[PBEsol] K₂AgVCl₆ in P3̄m1: lowest optical phonon at the zone centre (negative if imaginary) = -33.06 cm⁻¹
[EAM (force field)] CoPt₂Pd in R3̄m: lowest optical phonon at the zone centre (negative if imaginary) = 53.99 cm⁻¹
[PET-OMat-S (machine-learned potential)] Ta₄Nb₂C₅ in C2/m: lowest optical phonon at the zone centre (negative if imaginary) = 129.3 cm⁻¹
[PBEsol] CaLaIrCu in Amm2: lowest optical phonon at the zone centre (negative if imaginary) = 88.15 cm⁻¹